| Formula | System | Functional | Remark | Minimum As–In bond length [angstrom] | Longest As–In bond [angstrom] | As–Mo(ads) bond length [angstrom] |
|---|---|---|---|---|---|---|
| bare, unpassivated (110) InAs | surface As atom (bonded to 3 In, and to Mo of the adsorbate; 0.4 Å below the adsorbate-free surface's top heavy atom) beside the adsorbed product of the step MoO2Cl2 → MoO2Cl* + Cl*, 0.64 nm⁻² coverage | r2SCAN+rVV10 | the product may have lower forms | 2.70 | 2.82 | 2.45 |